1. lead cadmium sulfide (Pb3CdS4) in Amm2: rev-vdW-DF2 electron effective mass 0.17 m_0
2. potassium actinium iron hydride (KAcFeH6) in P3m1: DFT (PBEsol) electron effective mass 0.92 m_0
3. CsMg3ZnPAs2 in Pmm2, -0.5% biaxial strain in the (010) plane: GAM electron effective mass 0.21 m_0
4. C16H4Cl4N4 in P-1, +1% biaxial strain in the (010) plane, other dimensions held: rVV10 (remark: doubtful) electron effective mass 4.73 m_0
5. Rb2SI4 in I4/mmm, on the lattice of Rb2SBr4: DFT (PBEsol) electron effective mass 0.28 m_0
6. barium copper bismuth sulfide (BaCuBiS3) in P2_1/m, +1.5% uniaxial strain along [010], other dimensions held: DFT (PBEsol) electron effective mass 0.38 m_0
7. HfAg2BaTeS2Se in P1: EV93 (remark: doubtful) electron effective mass 1.10 m_0
8. C16H11BrO in P1: DFT-LDA (remark: doubtful) electron effective mass 5.46 m_0